{"formula": "H-covered GaP(001)-2×2", "case": "reaction As2(g) → As2* (adsorption of a growth species), one H on each dimer, 1.18 nm² cell", "xc": "rev-vdW-DF2//r2SCAN+rVV10", "remark": "not checked against measurements", "adsorption energy (negative if bound) [eV]": -0.57}
{"formula": "AlCl3 on the bare (110) surface of rutile TiO2", "case": "adsorbed as the whole molecule, 0.87 per square nanometre", "xc": "rev-vdW-DF2//r2SCAN+rVV10", "remark": "not checked against measurements; depends on the slab's thickness", "ΔE_ads relative to ½ Al2Cl6(g) [eV]": -1.61}
{"formula": "one Ar atom on free-standing monolayer h-BN with a four-atom hole (one N and its three neighbours) whose 6 rim atoms each carry one H", "xc": "RPBE-D3(0) on r2SCAN+rVV10 geometries", "remark": "r2SCAN+rVV10 missed its lab check on the few such cases measured", "E_ads (physisorption, negative = bound) [eV]": -0.109}
{"formula": "N adsorbed on Ir(100)", "case": "1.7 N/nm², most stable site", "xc": "rev-vdW-DF2", "remark": "this method missed its lab check on pure metals; the real surface reconstructs, unlike this one", "adsorption energy of N relative to gas-phase NH3 − 3/2 H2 (negative = exothermic) [eV]": 0.66}
{"formula": "B adsorbed on Cu(111)", "case": "2.0 B/nm², most stable site", "xc": "BEEF-vdW on rescaled rev-vdW-DF2 geometries", "remark": "the same calculation in rev-vdW-DF2 missed its lab check on pure metals", "adsorption energy of B relative to gas-phase BH3 − 3/2 H2 (negative = exothermic) [eV]": 1.28}
{"formula": "clean Si(001)-2×1", "case": "reaction InCH3(g) → InCH3* (adsorption of a growth species), 2.36 nm² cell", "xc": "rev-vdW-DF2//r2SCAN+rVV10", "remark": "not checked against measurements", "adsorption energy Ead (more negative means stronger binding) [eV]": -1.96}
{"formula": "AlCl3 adsorbed on hydroxylated wurtzite ZnO(10-10), with 3.0 terminal OH, 3.0 bridging OH and 3.0 H2O per nm²", "case": "coverage 0.75 per nm², intact", "xc": "RPBE-D3//r2SCAN+rVV10", "remark": "not checked against measurements; a bond of the surface opens", "ΔE_ads relative to ½ Al2Cl6(g) [eV]": -1.56}
{"formula": "AlMe3 adsorbed on the bare (100) surface of MgO", "case": "adsorbed as the whole molecule, 0.71 per square nanometre", "xc": "r2SCAN+rVV10", "remark": "not checked against measurements", "adsorption energy with respect to half a free trimethylaluminium dimer [eV]": -1.47}
{"formula": "O adsorbed on Si-terminated Mo3Si(110)", "case": "1.5 O/nm², most stable site", "xc": "r2SCAN+rVV10 on rescaled rev-vdW-DF2 geometries", "remark": "the same calculation in rev-vdW-DF2 missed its lab check on pure metals", "E_ads(O) vs. H2O(g) − H2(g) (exothermic if < 0) [eV]": -0.64}
{"formula": "AlMe3 adsorbed on bare Ge(111), with adatoms and rest atoms (2×2)", "case": "coverage 0.60 per nm², intact", "xc": "ωB97M-V//r2SCAN+rVV10", "remark": "the same calculation in r2SCAN+rVV10 missed its lab check; at best metastable, as a reacted form is lower in r2SCAN+rVV10", "adsorption energy with respect to half a free trimethylaluminium dimer [eV]": -0.49}
{"formula": "H adsorbed on Rh(111)", "case": "1.8 H/nm², most stable site", "xc": "r2SCAN+rVV10 on rescaled rev-vdW-DF2 geometries", "remark": "the same calculation in rev-vdW-DF2 missed its lab check on pure metals; the slab may have a lower magnetic state", "H binding energy on the surface relative to half a gas-phase H2 molecule (negative if exothermic) [eV]": -0.62}
{"formula": "C adsorbed on Al-terminated RuAl(100)", "case": "1.4 C/nm², most stable site", "xc": "BEEF-vdW on rescaled rev-vdW-DF2 geometries", "remark": "the same calculation in rev-vdW-DF2 missed its lab check on pure metals", "chemisorption energy of C for μ_C = E(CH4) − 2 E(H2) (gas-phase references, negative if exothermic) [eV]": 2.50}